DFT results

LaNb₂Ge₂ (lanthanum niobium germanide) (space group I4/mmm, #139), (001) surface
functional: r2SCAN meta-GGA
specific surface energy: 1.58 J/m^2